Simulation summary

| crystal | space group | case | method | remark | E_form [eV] |
|---|---|---|---|---|---|
| SnSi2O6 | No. 5 | neutral Sn vacancy, 36-atom cell, from the pure elements | PW91 | doubtful: it includes the strain energy of another functional's geometry | 11.5 |
| Y3Hf3CoHg2 | No. 38 | neutral Co-on-Hg antisite, 27-atom cell, from the pure elements | PBE | doubtful: it includes the strain energy of another functional's geometry | 0.4 |
| 3R-MoTe2 | R3m | neutral Te vacancy (site 1 of 2), 36-atom cell, Mo-rich | rVV10 | - | 2.2 |
| Ge7C | C2/m | neutral C interstitial, 32-atom cell, C-rich | LDA | doubtful: it includes the strain energy of another functional's geometry | 2.5 |